## CuGa3P2Se2 (P-4m2)
r2SCAN+rVV10 results
bulk modulus K: 81 GPa

## AgMgF3 (R-3c)
AFQMC on cohesion (against r2SCAN) results
AFQMC correction to the cohesive energy: -0.03 eV atom⁻¹